DFT results

crystal, space group, system, functional, remark, formation enthalpy [eV]
WAl5, P6322, "neutral Al vacancy (site 1 of 3), 48-atom cell, W-rich", LDA, doubtful, 1.6
rhombohedral B₆N₅P, No. 146, "neutral Va_B center (site 4 of 4), 48-atom supercell, elemental reference states", PBEsol, -, 5.2
B2 TiZn, No. 221, "neutral Va_Ti center, in the zinc-rich limit, using a cell of 32 atoms", PET-MAD-S 1.6+D3(BJ) (machine-learned potential), -, 1.4
rhombohedral Al₆Zn, No. 166, "neutral Va_Al center (site 2 of 3), in the aluminum-rich limit, using a cell of 28 atoms", MACE-MPA-0 (machine-learned potential), -, 0.7